DFT results

ωB97M-V//ωB97X-D3(BJ) gives gaseous SnH2(OiPr) (name: dihydrido(isopropoxo)tin) (remark: not checked against measurements) an adiabatic electron affinity of 2.21 eV. DFT (r2SCAN) predicts that O vacancy decorated with 2 H atoms near the amorphous HfO<sub>2</sub>/amorphous In<sub>2</sub>O<sub>3</sub> interface (distance from interface 1 into the amorphous HfO<sub>2</sub>: 1.0 Å) (remark: one site in one model; the passivant doesn't stay bonded at the defect; this method missed its lab check) has a O-H bond length (charge state +4) of 0.978 Å, a harmonic O-H stretch wavenumber (charge state +4) of 3535 cm-1, an anharmonic O-H stretch wavenumber (charge state +4) of 3321 cm-1, a harmonic O-D stretch wavenumber (charge state +4) of 2573 cm-1 and an anharmonic O-D stretch wavenumber (charge state +4) of 2460 cm-1. PBEsol on HSE06 geometries predicts that substitutional tin paired with an iron interstitial defect in Si (charge +1, spin 3/2, about C2v symmetry, nucleus: Si with 4 Si at 2.35 to 2.39 Å and 1 Fe at 2.79 Å, 2.79 Å from the atom with the most spin) (remark: the isotropic part lacks core polarization) has an isotropic ²⁹Si hyperfine coupling a of -4.20 MHz and an axial ²⁹Si hyperfine coupling b (A∥ = a + 2b) of 0.81 MHz. one-shot HSE06 on r²SCAN+rVV10 orbitals and geometries predicts that a free-standing TiO<sub>2</sub>(110) thin film (rutile, P42/mnm, 4 cation layers) (uncovered surfaces) (remark: not checked against measurements; one-shot gaps come out too wide in this compound; the k-mesh can miss a band edge) has an electron affinity (mean of both faces) of 4.33 eV and a theoretical band gap (counting any surface states) of 4.07 eV. PBEsol on r²SCAN+rVV10 geometries gives a polar Pca2_1 Hf<sub>0.5</sub>Zr<sub>0.5</sub>O<sub>2</sub>(001) slab between the Ti faces of two TiN(111) electrodes shorted together (8 cation planes thick, ordered alloy, rock-salt TiN strained to fit the film, abrupt single-domain model, polarization counted from cubic fluorite, with 1 O added for each outermost cation at its top interface, polarized away from the top interface) (remark: not checked against measurements; the film became distorted at an interface; the reference film became distorted at an interface; includes any change in the interface's reconstruction) an energy change from the stoichiometric interface (relative to O2 at 0 K, uncorrected) of -4.82 eV per O added. HSE06 ΔSCF on r²SCAN geometries predicts that a vacancy of P next to interstitial H in zinc-blende InP (F-43m) (charge +2, atom: In with 1 H at 1.86 Å and 3 P at 2.56 Å, 1.9 Å from the defect) (remark: such values missed their lab check, which had only other elements; one k-point can split like atoms by about 0.3 eV) has a core-level In 3d binding-energy shift (relative to the perfect crystal) of 0.55 eV. r²SCAN on r²SCAN+rVV10 geometries gives the bare Ni(100) slab a work function of 4.95 eV. rev-vdW-DF2 predicts that Na adatom on a free-standing 1H-NbS<sub>2</sub> monolayer with a V_S2 column vacancy (top and bottom S of the same column missing) (at the energy maximum along the penetration reaction coordinate) has a distance from the sheet's mid-plane of 0.15 Å, a Bader charge of Na of 0.77 e, a Hirshfeld moment of Na of 0.00 μB, a net spin moment of 0 μB, a shortest Na-S distance of 2.62 Å and a shortest Na-Nb distance of 3.00 Å. HSE06-D3//r²SCAN+rVV10 gives AsH<sub>3</sub> on an AlN(0001) slab with NH<sub>2</sub> on three out of four top Al atoms and NH<sub>3</sub> on the others (molecular adsorption, coverage 1.00 nm⁻²) (remark: not checked against measurements; the slab has an unscreened polarization field) an adsorption energy (negative if bound) of -0.29 eV. r²SCAN with half a core hole predicts that the O atom (of those within 4 Å) whose 1s level changes most at an O vacancy (charge 0) in amorphous indium gallium oxide with an atomic In:Ga ratio of 3:1 (remark: such values missed their lab check; a learned potential made the glass; some sites may ionize in a larger cell; some sites aren't minima in HSE06; some sites include a lasting rearrangement of the glass) has a centroid of the O K-edge absorption (over 528 to 548 eV, with 1 eV broadening, calibrated to ZnO's measured peak, mean over 14 sites) of 538.47 eV, a centroid of the O K-edge absorption (over 528 to 548 eV, with 1 eV broadening, calibrated to ZnO's measured peak, lowest of 14 sites) of 537.65 eV, a centroid of the O K-edge absorption (over 528 to 548 eV, with 1 eV broadening, calibrated to ZnO's measured peak, highest of 14 sites) of 539.35 eV, a scatter (1σ) of the centroid of the O K-edge absorption (over 14 sites) of 0.54 eV, a centroid of the O K-edge absorption (over 528 to 548 eV, with 1 eV broadening, calibrated to ZnO's measured peak, mean over the 5 sites where it's bonded to 2 In and 1 Ga) of 538.70 eV and a centroid of the O K-edge absorption (over 528 to 548 eV, with 1 eV broadening, calibrated to ZnO's measured peak, mean over the 4 sites where it's bonded to 3 In) of 538.15 eV. a collision-limit estimate on r²SCAN-D4//PBE0-D3(BJ) gives the gas-phase reaction ZrF(NMe2)3 → ZrF(NMe2)2 + NMe2 (remark: not checked against measurements) a log10 of an upper bound on the high-pressure rate constant in s⁻¹ (200 °C) of -18.0, a log10 of an upper bound on the high-pressure rate constant in s⁻¹ (300 °C) of -11.4 and a log10 of an upper bound on the high-pressure rate constant in s⁻¹ (400 °C) of -6.8. DFT (r2SCAN) predicts that H interstitial in amorphous In-Ga-Zn-O (In:Ga:Zn = 4:1:1) (charge +1, H bonded to an O whose neighbours are Zn at 2.02 Å, In at 2.25 Å, In at 2.40 Å, next O at 1.8 Å from the H) (remark: a learned potential made the glass; this method's wavenumbers just missed their lab check) has a harmonic O-H stretch wavenumber of 3214 cm-1, a O-H bond length of 0.992 Å and a Bader charge of H of 0.61 e. r²SCAN+rVV10 predicts that a free-standing (001) film of 6 cation layers cut from polar orthorhombic (Pca21) Hf0.5Zr0.5O2 (polar axis c, Hf and Zr in alternate planes, with 2 NH3 taken up on each face per 26 Å² cell, faces named by its polarization as cut) (remark: not checked against measurements; the film left that phase as it relaxed, and what it became depends on the search) has an excess stress per face along the cell's 5.04 Å edge (positive if tensile) of -10.21 N/m, an excess stress per face perpendicular to the cell's 5.04 Å edge (positive if tensile) of -6.26 N/m and a magnitude of the shear excess stress per face along the cell's 5.04 Å edge of 0.37 N/m. rev-vdW-DF2 predicts that Ag in place of one Si atom in the top plane of the Si-terminated PtSi(011) surface (axes b < a < c) (remark: this method missed its lab check on pure metals; run without spin, though it may be magnetic) has a substitution energy (Ag taken from solid Ag, Si returned to solid Si) of 0.65 eV and a segregation energy (from the like site 5.1 Å deep, negative if this site is favored) of -0.54 eV. transition-state theory on rev-vdW-DF2//r²SCAN+rVV10 gives the reaction aniline → C6H7N(H)* (in which the surface's O-H bond parts, with what it took from the surface in brackets) on a-MoO<sub>3</sub> surface (4.1 OH nm⁻²) representing the native oxide of molybdenum (1.46 nm² periodic slab, gas held at 10 Pa) (remark: this method missed its lab check on sticking probabilities; an electron probably moves on adsorption; no saddle was found; one patch of a glass that a learned potential made; the adsorbed molecule is an ion; the product can fall back, so it assumes a further step that takes 1 s) a log10 of the net rate per site in s⁻¹, ignoring competing reactions (150 °C) of -1.7, a log10 of the net rate per site in s⁻¹, ignoring competing reactions (250 °C) of -4.1, a log10 of the net rate per site in s⁻¹, ignoring competing reactions (350 °C) of -5.7 and a log10 of the net rate per site in s⁻¹, ignoring competing reactions (450 °C) of -6.8. HSE06-D3(BJ)//r²SCAN+rVV10 with a ωB97M-V cluster correction gives the etch step (*Ge)2GeF2 + HF(g) → (*Ge)GeF3 + *GeH (HF breaking the Ge-Ge back bond; once the site has reacted with 1 HF) on hydrogen-terminated germanium (111) with one Ge-H bond per top-layer atom (A<sub>cell</sub> = 1.25 nm²) (remark: r2SCAN+rVV10 missed its lab check on barriers) an activation barrier (from the adsorbed state) of 1.95 eV, a transition-state energy (relative to the separated reactants) of 1.55 eV and a reverse barrier of 1.64 eV. DFT (PBEsol) gives chlorine interstitial migration in monoclinic Ga<sub>2</sub>O<sub>3</sub> (path: the lowest for long-range travel along one line, charge +1) (remark: a rival form or path lies close; not checked against measurements) a migration volume (positive if pressure raises the barrier) of -2.3 Å³, a slope of the migration barrier with tensile biaxial strain in the (001) plane of 15 meV/% and a slope of the migration barrier with tensile strain under uniaxial stress along [100] of -63 meV/%. scalar-relativistic r²SCAN predicts that a neutral P atom interacting with a neutral V atom in vacuum (lowest state identified, spin-unrestricted SCF) has a net number of unpaired spins (1.8 Å apart) of 2. r²SCAN ΔSCF on r²SCAN+rVV10 geometries gives a surface Ru atom (bonded to 6 Al and 4 Ru, and to C and O of the adsorbate; 0.1 Å above the adsorbate-free surface's top heavy atom; one of 3 alike) beside intact adsorbed W(CO)6 on bare RuAl(110) surface (adsorption density 1.00 nm⁻²) (remark: its lab check passed, but had no case like this; at best metastable, as a reacted form is lower) a core-level Ru 3d5/2 binding-energy shift (relative to the substrate's own line) of 0.31 eV, an initial-state part of the Ru 3d5/2 shift (relative to the substrate's own line) of 0.36 eV and a final-state (screening) part of the Ru 3d5/2 shift (relative to the substrate's own line) of -0.05 eV. HSE06 on r²SCAN+rVV10 geometries gives NaCl-type Ga<sub>0.75</sub>Sc<sub>0.25</sub>N with Lu substituting 8.33% of the cations (stress-free, Ga<sub>32</sub>Sc<sub>12</sub>Lu<sub>4</sub>N<sub>48</sub> SQS supercell, one configuration) (remark: this method missed its lab check) a theoretical band gap (counting any defect levels) of 2.44 eV. RPBE predicts that H diffusion in bulk hcp Ru (remark: the same calculation in r2SCAN missed its lab check) has a migration barrier of the interstitial H of 0.49 eV. HSE06-D3(BJ)//r²SCAN+rVV10 predicts that the reaction La(hfac)2* + Hhfac(g) → La(hfac)3* + H* (on O) at a top La atom (originally bonded to 6 O) on bare hexagonal La2O3(0001) (1.20 nm² cell) (remark: not checked against measurements; a state may be metastable; crowded by its periodic images) has a reaction energy of the ligand's uptake of -2.11 eV. ωB97M-V//ωB97X-D3(BJ) gives gaseous SiH(NHMe2) (name: (dimethylamine)hydridosilicon) (remark: not checked against measurements) an adiabatic ionization energy of 5.89 eV. PBEsol on r²SCAN geometries predicts that Ni on Ta's site in TaN (P-6m2) (rich limits set by the pure elements or spontaneous vacancies, ignoring other compounds) (remark: not checked against measurements) has a solution energy (Ta-rich, Ni from bulk Ni) of 3.43 eV and a solution energy (N-rich, Ni from bulk Ni) of 0.76 eV. DFT (r2SCAN) predicts that Pt on Si's site paired with one Si vacancy in Pt2Si (I4/mmm) (remark: not checked against measurements) has a binding energy (positive if they attract) (Si vacancy and Pt on Si's site) of -0.15 eV. hybrid DFT (HSE06) predicts that zirconium-site copper in monoclinic ZrO<sub>2</sub> (P2<sub>1</sub>/c) (charge +1, spin 1, about C1 symmetry, nucleus: Zr with 7 O at 2.04 to 2.36 Å, 2.36 Å from the atom with the most spin) (remark: not checked against measurements; a lower, rearranged state exists) has a quadrupole coupling eQVzz/h of ⁹¹Zr of -36.3 MHz and a field-gradient asymmetry η of 0.87. LDA on r²SCAN geometries predicts that slip by 1/3[-12-10] on (10-10) in InN (P63mc) (between atomic planes 2.05 Å apart, with 2×10²⁰ free electrons per cm³) (remark: not checked against measurements) has a unstable stacking fault energy (relaxed only along the normal) of 1479 mJ/m². r²SCAN+rVV10 predicts that tetragonal (P42/nmc) HfO2 with Mg on 3.12% of the cation sites and compensating vacancies on 1.56% of the O sites (clamped to the polar phase's (111) plane at -3% biaxial strain, in its own lowest orientation, one quasi-random Hf31MgO63 cell) (remark: not checked against measurements; the tetragonal cell is distorted, and is tetragonal only on average) has a mean optical permittivity of 4.54. r²SCAN-D4//PBE0-D3(BJ) predicts that the gas-phase reaction TiCp(OiPr)3 → TiCpH(OiPr)2 + Me2CO (remark: not checked against measurements) has a reaction enthalpy at 298 K of 185.0 kJ/mol. DFT (PBEsol) predicts that Ni solute substituting for Mo at the screw dislocation with Burgers vector 1/2⟨111⟩ in Mo (Im-3m) (Burgers vector b = 1/2⟨111⟩, ξ = ⟨111⟩, linear defect density of 1 per 8.1 Å) (remark: the same calculation in r2SCAN missed its lab check in other metals) has a binding energy to the dislocation (positive if they attract) of 0.90 eV. ωB97M-V//ωB97X-D3(BJ) gives gaseous Cr(acac)3 (name: tris(acetylacetonato)chromium) (remark: a ground state's spin is unsure; spin-contaminated) a change in the cation's energy on relaxing from the neutral's geometry of -0.37 eV and a change in the anion's energy on relaxing from the neutral's geometry of -0.23 eV. r²SCAN with HSE06 band edges predicts that indium-site gold in ZnInGaO<sub>4</sub> (R3m) (remark: spin-orbit coupling matters here, and is left out; less sure for a partly filled d or f shell; the host's gap may be too narrow) has a transition level above valence band (+2/+1) of 1.31 eV, a transition level below conduction band (+2/+1) of 1.71 eV, a transition level above valence band (+1/0) of 1.72 eV, a transition level below conduction band (+1/0) of 1.31 eV, a transition level above valence band (0/-1) of 2.81 eV and a transition level below conduction band (0/-1) of 0.21 eV.